Computed values

Calculations on monoclinic manganese nickel silicide MnNiSi₂ [P2₁] with r²SCAN+rVV10 yield a net moment of 0.00 μB/atom.

Calculations on tetragonal Hg₄Te₃Se [I4̄2m] with r²SCAN+rVV10 yield a net moment of 0.00 μB/atom.

Calculations on orthorhombic Ni₅IrIn₃PbSn₂ [Pmm2] with DFT (r2SCAN) (remark: the magnetic order is undecided) yield a net moment of 0.00 μB/atom.

Calculations on monoclinic rubidium telluride Rb₂Te₅ [C2/m] with r²SCAN+rVV10 yield a net moment of 0.00 μB/atom.

With r²SCAN+rVV10, we obtain for tetragonal Hg₄Te₃S [P4̄m2] a net moment of 0.00 μB/atom.

Calculations on monoclinic KTlCO₃ [C2/c] with r²SCAN+rVV10 yield a net moment of 0.00 μB/atom.

With DFT (r2SCAN), we obtain for BiPd2Te3 [P21] a net moment of 0.00 μB/atom.

Calculations on monoclinic In₄Se₅S [C2/m] with DFT (r2SCAN) yield a net moment of 0.00 μB/atom.

Calculations on orthorhombic Sr-In-Sn compound Sr₃In₇Sn₄ [Immm] with r²SCAN+rVV10 yield a net moment of 0.00 μB/atom.

Calculations on triclinic cesium gallium selenide Cs₄Ga₂Se₅ [P1̄] with r²SCAN+rVV10 yield a net moment of 0.00 μB/atom.

With r²SCAN+rVV10, we obtain for cubic rubidium aluminum oxide RbAlO₂ [Fd3̄m] a net moment of 0.00 μB/atom.

With hybrid DFT (HSE06), we obtain for monoclinic Sb₂(SeO₃)₃ [P2₁/c] a net moment of 0.00 μB/atom.

With DFT (r2SCAN), we obtain for orthorhombic yttrium cobalt carbide Y₂CoC [Cmcm] (remark: the magnetic order is undecided) a net moment of 0.00 μB/atom.

With DFT (r2SCAN), we obtain for monoclinic tungsten rhodium germanide W₂₃Rh₄₈Ge [Pm] a net moment of 0.00 μB/atom.

Calculations on tetragonal Hf₃GeO₈ [I4̄2m] with DFT (r2SCAN) yield a net moment of 0.00 μB/atom.

Calculations on monoclinic rubidium silver sulfide RbAg₃S₂ [C2/m] with DFT (r2SCAN) yield a net moment of 0.00 μB/atom.